When layered hexagonal (held flat) AlN with Be on 16.7% of the cation sites and Ti on 16.7% of the cation sites (stress-free, one quasi-random Al32Be8Ti8N48 cell) is calculated with r2SCAN+rVV10 (remark: not checked against measurements), the ΔE relative to wurtzite is 136.7 meV per formula unit.

When B3-type Al0.75Sc0.25N with cation-site occupancies of 2.08% Mg and 2.08% Zr (cell and ions relaxed to zero stress, single Al34Sc12ZrMgN48 SQS cell) is calculated with r2SCAN+rVV10 (remark: not checked against measurements), the ΔE relative to wurtzite is 111.3 meV per formula unit.